| crystal | space group | method | remark | m$_{h}$* (harmonic average over directions) [m_0] |
|---|---|---|---|---|
| LaK$_{3}$Cl$_{6}$ | #225 | DFT (r2SCAN) | doubtful | 2.696 |